r2SCAN run on W(110)/amorphous HfO₂/W(110) with an excess of 6.2 O atoms nm⁻², added O atom (bonded to 3 W at 2.03 to 2.08 Å; 1.3 Å outside the electrode's outer plane) at interstitial O (1.3 Å outside the electrode's outer plane) in a stack (remark: one small model of the interface; the stack has a lower, rebuilt form; includes a wider rearrangement of the stack) finished: ground-state net Bader charge on the oxygen atom = -1.14 e
r²SCAN-D4/SMD//B3LYP-D4 run on aqueous-phase scission of the silicon–germanium bond in Si(GeH₃)(OH)₂-GeH₃ (a molecular model for SiGe) by HF, no further explicit waters, etchant at 1 mol/L, an alternative to the lowest path found, dissociative path (remark: this method missed its lab check; ωB97M-V's barriers for Ge and SiGe are far above those from measured etch rates) finished: Δ‡G at 25 °C (greatest increase from the reactants or any preceding local minimum) = 146.7 kJ/mol
r²SCAN on HSE06 geometries run on HfO2 (Pca21), Sc on Hf's site next to Zr on Hf's site, charge 0, spin 1/2, about C1 symmetry, nucleus: O with 3 Hf at 2.02 to 2.21 Å, 2.59 Å from the atom with the most spin (remark: the electron may be partly the host's own) finished: e²qQ/h for ¹⁷O = 1.95 MHz, site spin magnetisation (Voronoi-cell integration) = 0.100 electrons
r²SCAN+rVV10 run on β-Si3N4(0001) with 6.0 OH and 6.0 NH per nm², etch step (*N)2(*NH)SiF + HF(g) → (*N)(*NH)SiF2 + *NH (HF breaking the Si-N back bond (to *N), with a neighbouring group of the surface as the proton's relay), 1.50 nm² cell (remark: the surface is metastable, as it has a lower form) finished: new Si-F bond length in the product = 1.59 Å, new O-H bond length in the product = 0.96 Å, new N-H bond length in the product = 1.01 Å